Compound & Space group & Case & Theory & Remark & Result \\
\hline
trigonal Cd3 Mg3 Se5 Te1 & P3m1, no. 156 & uniaxial [0001] strain of -2.4% & MACE-MPA-0 (machine-learned potential) & - & V/N 29.4 Å³ per atom \\
orthorhombic Co1 Mn3 Ni2 & Pmmm, no. 47 & - & DFT-PBEsol & not the ground state & net magnetic moment μ 0.73 μB/atom \\
tetragonal Ag1 Al1 In4 Se8 & P-42m, no. 111 & - & SevenNet-l3i5 (machine-learned potential) & - & elastic constant C44 15.76 GPa; ν_H 0.273; polycrystalline longitudinal sound velocity 2.901 km/s; shear sound speed (polycrystalline) 1.621 km/s; elastic Debye temperature θ_D 174.0 K \\
HfTiAg2 & P4mm & - & DFT-PBEsol & - & mean density of states in a window of roughly ±0.2 eV centred on E_F 0.566 states/eV per atom; mean magnitude of the group velocity on the Fermi surface 4.271 10⁵ m/s; modulus of rigidity (Hill average) 57.22 GPa; Young's modulus E in the Hill approximation 150.0 GPa; elastic constant C11 174.8 GPa; elastic constant C12 110.9 GPa \\